TASK run on substitutional O on the C site with added H near the SiO2/4H-SiC{0001} interface, 4.2 Å deep in 4H-SiC, interface 1, Si-face (0001) 4H-SiC/SiO2 (remark: one site in one model; shallow levels aren't counted) finished: stable charge state q at EF = EV (4H-SiC) = 1 e, q at EF = E_CBM (4H-SiC) = -1 e